DFT results

r2SCAN gives AgSn2InTe4 (space group P2/m) an a-axis length of 7.507 Å, a unit-cell edge length b of 4.394 Å, a lattice parameter c of 7.585 Å, a crystallographic density D_x of 6.832 g cm⁻³, a mean NN distance of 3.054 Å and a ∠(a, c) of the conventional cell of 109.5 deg.
PBEsol predicts that FeCo₃Ni₃ (space group P6₃/m, no. 176) has an a-axis length of 6.513 Å, a lattice parameter c of 3.985 Å, a crystallographic density D_x of 9.273 g cm⁻³, a mean NN distance of 2.436 Å, a distance from cobalt to the closest atom in its first coordination shell of 2.421 Å and a longest Co bond length in the first coordination shell of 2.485 Å.
r2SCAN gives La₄RhAg₃ (space group Pmm2, no. 25) (-0.75% (100) biaxial strain) an a-axis length of 4.117 Å, a unit-cell edge length b of 4.859 Å, a lattice parameter c of 10.98 Å, a crystallographic density D_x of 7.423 g cm⁻³, a mean NN distance of 2.941 Å and a distance from lanthanum to the closest atom in its first coordination shell of 2.596 Å.
r2SCAN predicts that beta-Bi₂O₃ (-0.5% (001) biaxial strain) has an a-axis length of 7.812 Å, a lattice parameter c of 5.637 Å, a crystallographic density D_x of 8.997 g cm⁻³, a mean NN distance of 2.119 Å, a distance from oxygen to the closest atom in its first coordination shell of 2.110 Å and a longest O bond length in the first coordination shell of 2.394 Å. When unstrained Bi2O3 (β, P-421c) is measured, a = 7.741, c = 5.634 Å (metastable phase). When unstrained Bi2O3 (β, tetragonal, P-421c) is measured, the density is 9.14 g/cm³.
HSE06 gives Ga₄AlAs₃Sb₂ (space group Imm2, no. 44) (under 0.5 GPa) an a-axis length of 4.139 Å, a unit-cell edge length b of 4.140 Å, a lattice parameter c of 29.17 Å, a crystallographic density D_x of 5.143 g cm⁻³, a mean NN distance of 2.520 Å and a distance from aluminum to the closest atom in its first coordination shell of 2.477 Å.
PBEsol predicts that Os₂Fe₄GaSn (space group Amm2, no. 38) (+1.2% (010) biaxial strain) has an a-axis length of 4.327 Å, a unit-cell edge length b of 5.295 Å, a lattice parameter c of 9.444 Å, a crystallographic density D_x of 12.16 g cm⁻³, a mean NN distance of 2.534 Å and a distance from osmium to the closest atom in its first coordination shell of 2.578 Å.
PBEsol predicts that Co₂GaGe (space group Fm3̄m, no. 225) (uniaxial [111] strain of +1.5%) has an a-axis length of 5.725 Å, a crystallographic density D_x of 9.215 g cm⁻³, a mean NN distance of 2.467 Å, a distance from cobalt to the closest atom in its first coordination shell of 2.466 Å, a longest Co bond length in the first coordination shell of 2.517 Å and a mean strain normal to the load axis of -0.532 %.
r2SCAN gives ZrRu₃N₄ (space group Cmmm, no. 65) an a-axis length of 5.719 Å, a unit-cell edge length b of 8.752 Å, a lattice parameter c of 3.288 Å, a crystallographic density D_x of 9.089 g cm⁻³, a mean NN distance of 2.137 Å and a distance from ruthenium to the closest atom in its first coordination shell of 2.083 Å.
PBEsol gives Ta₂Cu₃ (space group P4/nmm, no. 129) an a-axis length of 2.765 Å, a lattice parameter c of 18.27 Å, a crystallographic density D_x of 13.14 g cm⁻³ and a mean NN distance of 2.580 Å.
r²SCAN+D3(BJ) gives V2Pt3S4Se6 (space group P3m1) (+1.5% biaxial strain in the (0001) plane) an a-axis length of 3.637 Å, a lattice parameter c of 26.26 Å, a crystallographic density D_x of 7.117 g cm⁻³, a mean NN distance of 2.464 Å, a distance from platinum to the closest atom in its first coordination shell of 2.418 Å and a longest Pt bond length in the first coordination shell of 2.496 Å.
HSE06 predicts that chalcopyrite CdSiAs₂ (space group I4̄2d, no. 122) (uniaxial [001] strain of -1%) has an a-axis length of 5.934 Å, a lattice parameter c of 10.84 Å, a crystallographic density D_x of 5.052 g cm⁻³, a mean NN distance of 2.432 Å, a distance from arsenic to the closest atom in its first coordination shell of 2.359 Å and a longest As bond length in the first coordination shell of 2.651 Å. When unstrained CdSiAs2 (chalcopyrite, I-42d) is measured, a = 5.884, c = 10.882 Å (298 K) and the density is 5.12 g/cm³ (X-ray density, X-ray diffraction).
r2SCAN predicts that Sn₂Ge₂SSe₃ (space group I4/mmm, no. 139) (under 4 GPa) has an a-axis length of 5.658 Å, a lattice parameter c of 11.36 Å, a crystallographic density D_x of 5.951 g cm⁻³, a mean NN distance of 2.806 Å, a distance from sulfur to the closest atom in its first coordination shell of 2.768 Å and a longest S bond length in the first coordination shell of 2.829 Å.
r²SCAN+rVV10 predicts that ZrTiSe₂Te₂ (space group P3̄m1, no. 164) has an a-axis length of 3.760 Å, a lattice parameter c of 12.80 Å, a crystallographic density D_x of 5.849 g cm⁻³ and a mean NN distance of 2.738 Å.
r2SCAN gives Ga₈PAs₄Sb₃ (space group R3m, no. 160) an a-axis length of 4.115 Å, a lattice parameter c of 80.75 Å, a crystallographic density D_x of 5.274 g cm⁻³ and a mean NN distance of 2.480 Å.
HSE06+D3 gives C₁₆H₄Cl₄N₄ (space group P1̄, no. 2) an a-axis length of 5.845 Å, a unit-cell edge length b of 6.168 Å, a lattice parameter c of 10.66 Å, a crystallographic density D_x of 1.775 g cm⁻³, a mean NN distance of 1.314 Å and a distance from hydrogen to the closest atom in its first coordination shell of 1.081 Å.
PBEsol predicts that Mn₅Ir₄ (space group I4/mmm, no. 139) (remark: not the ground state; doubtful) has an a-axis length of 7.919 Å, a lattice parameter c of 3.669 Å, a crystallographic density D_x of 15.06 g cm⁻³, a mean NN distance of 2.586 Å, a distance from iridium to the closest atom in its first coordination shell of 2.589 Å and a longest Ir bond length in the first coordination shell of 2.655 Å.
r2SCAN predicts that LaY₃Co₂In₂ (space group Cm, no. 8) (-1% (001) biaxial strain) has an a-axis length of 14.84 Å, a unit-cell edge length b of 3.687 Å, a lattice parameter c of 7.111 Å, a crystallographic density D_x of 6.434 g cm⁻³, a mean NN distance of 2.636 Å and a distance from lanthanum to the closest atom in its first coordination shell of 2.489 Å.
r2SCAN predicts that Ti₅Fe₄Rh (space group P4/mmm, no. 123) (remark: doubtful) has an a-axis length of 2.997 Å, a lattice parameter c of 15.12 Å, a crystallographic density D_x of 6.918 g cm⁻³ and a mean NN distance of 2.575 Å.
r2SCAN predicts that Pd₈TeSe (space group C2, no. 5) (-1% (001) biaxial strain) has an a-axis length of 9.692 Å, a unit-cell edge length b of 4.864 Å, a lattice parameter c of 8.129 Å, a crystallographic density D_x of 10.94 g cm⁻³, a mean NN distance of 2.575 Å and a distance from selenium to the closest atom in its first coordination shell of 2.383 Å.
r2SCAN predicts that Pd₄In₃ (space group R3̄, no. 148) has an a-axis length of 12.17 Å, a lattice parameter c of 5.614 Å, a crystallographic density D_x of 10.66 g cm⁻³, a mean NN distance of 2.740 Å, a distance from palladium to the closest atom in its first coordination shell of 2.735 Å and a longest Pd bond length in the first coordination shell of 3.541 Å.
r2SCAN predicts that CoSe2 (space group C2/m) (at 3 GPa) has an a-axis length of 17.72 Å, a unit-cell edge length b of 3.514 Å, a lattice parameter c of 4.816 Å, a crystallographic density D_x of 7.206 g cm⁻³, a mean NN distance of 2.331 Å and a distance from selenium to the closest atom in its first coordination shell of 2.312 Å. Experiment gives CoSe2 (Pa-3) at ambient pressure a density of 7.1618 g/cm³ (300 K).
r2SCAN gives Ti₂TaC (space group P6₃/mmc, no. 194) (under 5 GPa) an a-axis length of 2.973 Å, a lattice parameter c of 14.53 Å, a crystallographic density D_x of 8.622 g cm⁻³, a mean NN distance of 2.313 Å, a distance from titanium to the closest atom in its first coordination shell of 2.093 Å and a longest Ti bond length in the first coordination shell of 2.093 Å.
r2SCAN gives Hf₂N₂Se (space group P6₃/mmc, no. 194) an a-axis length of 3.607 Å, a lattice parameter c of 13.15 Å, a crystallographic density D_x of 10.40 g cm⁻³ and a mean NN distance of 2.277 Å.
HSE06 gives Na3GaI4 (space group I4/mmm) (-1.5% uniaxial strain along [110]) an a-axis length of 6.510 Å, a lattice parameter c of 13.08 Å, a crystallographic density D_x of 3.871 g cm⁻³, a mean NN distance of 3.241 Å, a distance from sodium to the closest atom in its first coordination shell of 3.216 Å and a longest Na bond length in the first coordination shell of 3.271 Å.